Calculated properties

Task: estimate the rev-vdW-DF2 result for diffusion of subsurface P toward the Si-terminated NbSi2(10-12) surface (phosphorus at 1.0 atoms per nm², moving from its lowest energy minimum at depths of 2.15 to 4.3 Å to its lowest at depths up to 2.15 Å) (remark: not checked against measurements; metastable, as a structure with a displaced host atom lies over 1 eV lower; the saddle leads to a state with a displaced host atom; not the effective barrier, as the route passes a lower minimum that would trap the atom).
Answer: energy of the saddle point relative to the starting site (without zero-point energy) 0.02 eV